* monoclinic Co3Ni2Pt4 (space group C2/m): r2SCAN calculated band gap 0.00 eV
* tetragonal HfMoSi4Ti4 (space group P4/m): PET-OMat-S (machine-learned potential) elastic constant C44 111.0 GPa, highest zone-centre vibration of the computed cell 450.7 cm⁻¹, energy of mixing from Hf5MoSi4 and Ti5MoSi4 in the P4/m structure 34.13 meV/atom, Poisson's ratio (Hill average) 0.226, longitudinal speed of sound in a polycrystal 6.848 km/s, transverse speed of sound in a polycrystal 4.075 km/s
* rhombohedral C2SiW (space group R3m): r2SCAN lattice constant a 3.101 Å, lattice constant c 16.77 Å, density 8.415 g/cm³, mean distance to the nearest neighbour 1.931 Å, shortest distance between two atoms 1.870 Å
* monoclinic AlCuSTe (space group Cc): HSE06 shortest distance between two atoms 2.289 Å
* orthorhombic IrScY (space group Pnma), (001) surface plane, 12.8 Å film: PBEsol density of states within about 0.2 eV of the Fermi level 0.978 states/eV per atom
* Cu3AuIn8 (space group P422): r2SCAN density of states within about 0.4 eV of the Fermi level 0.326 states/eV per atom, energy of mixing from AuIn2 and CuIn2 in the I4/mcm structure -4.492 meV/atom
* ZnTe (space group P6422), Sc substituting for Zn, 1 in 12: r2SCAN lattice constant a 4.296 Å, lattice constant c 9.909 Å, mean distance from the doped site to its 4 nearest neighbours 2.843 Å, change in volume per atom 2.390 %
* Sc5As3Se3 (space group Pmm2): rMS-RPBEl formation energy -1.14 eV per atom
* Ca4Cu (space group P-1), neutral Ca vacancy (7-fold site), 30-atom cell, Cu-rich: PBEsol (remark: doubtful: a label or description may not fit the structure that was computed) formation energy 1.19 eV
* rhombohedral Al6C3N2 (space group R-3m), B dopant on a C site (4-fold site), 1 in 12: PET-OMat-S (machine-learned potential) substitution energy 2.15 eV
* monoclinic AsS5Sc6 (space group C2/m): PBEsol elastic Debye temperature 495.4 K
* monoclinic Al2MgTe4 (space group C2): r2SCAN volume 32.9 Å³ per atom
* B2 MnNi (space group Pm-3m), Bi dopant on a Ni site, 6.25% Bi: PBEsol density of states within about 0.4 eV of the Fermi level 0.851 states/eV per atom, spin polarisation near the Fermi level -42.45 %, net spin moment of the cell 66.11 μB, largest spin moment on one atom 3.416 μB
* monoclinic As4Ga3In5P4 (space group Cm): PBEsol (remark: doubtful: the gap is so narrow that the bands may be inverted) electron effective mass 0.03 electron masses
* NbSnPb (space group Cc): HSE06 density of states within about 0.4 eV of the Fermi level 0.424 states/eV per atom, energy of mixing from NbSn2 and NbPb2 in the Fddd structure 8.423 meV/atom
* monoclinic Mn2O3Ra (space group C2/m), neutral O interstitial, 36-atom cell, from the pure elements: vdW-DF2 (remark: doubtful: it includes the strain energy of another functional's geometry) formation energy -2.15 eV